Formula  Case  Theory  Remark  BE(Hf 4f7/2) relative to E$_{vac}$ of the surface prior to adsorption (single-line experimental calibration) [eV]
bare m-HfO$_{2}$(-111) surface  surface Hf atom (bonded to 6 O, and to F of the adsorbate; 1.1 Å below the adsorbate-free surface's top heavy atom) beside intact adsorbed CHF3, coverage 0.76 per nm²  r2SCAN ΔSCF on r2SCAN+rVV10 geometries  its lab check passed, but had no case like this; its calibration, in a metal, may not carry over; less sure for a transition metal in a compound  21.86